Manganese on a lattice site in c-Si (charge 0, spin 3/2, about C3v symmetry, nucleus: Si with 4 Si at 2.33 to 2.36 Å, 3.96 Å from the atom with the most spin, mean of 3 alike) was studied in HSE06 (remark: may be spin-contaminated; the isotropic part lacks core polarization), where its ²⁹Si a$_{iso}$ equals -7.38 MHz and its ²⁹Si anisotropic HFCC A$_{aniso}$ (A∥ = A$_{iso}$ + 2A_aniso) equals -0.89 MHz.